* Bi(0001) on HfSi2(111) (C49 structure): r²SCAN+rVV10 W_sep 0.76 J/m^2, angle of contact 0 degrees, interface distance d_int 2.37 Å
* HfO2(001) [P42/nmc] deposited on Nb2O5(111) [C2/c]: r²SCAN+rVV10 with HSE06 band edges ΔEv (HfO2 relative to Nb2O5) -0.34 eV, ΔEc (HfO2 relative to Nb2O5) 1.85 eV
* I4/mmm Ca4Sb2O(001) on I-42d MgGeP2(110): r²SCAN+rVV10 W_sep 0.65 J/m^2, shortest interatomic distance across the interface 2.58 Å, interface dipole -0.99 eV
* amorphous Ge0.9Zn0.1O1.9 on GaN: r²SCAN (remark: a learned potential made the glass) gate dielectric density 3.709 g/cm3, high-frequency dielectric constant of the insulator 2.648